First-principles data

As measured, PbS (Fm-3m) has an electron mass of 0.1 m_e.
Task: estimate the HISS result for PbS (R3m).
Answer: electron effective mass 0.88 electron masses

Task: estimate the DFT-PBEsol result for CsNaBr2 (P4/nmm) (-0.75% biaxial strain in the (001) plane).
Answer: electron effective mass 0.35 electron masses

Q: What does rev-vdW-DF2 give for Au2N2C2SO (No. 6) (same cell size and shape as Ag2N2C2SO)?
A: The electron effective mass is 0.75 electron masses.

Task: estimate the mBEEF result for H2TeAsF5 (No. 4).
Answer: electron effective mass 1.08 electron masses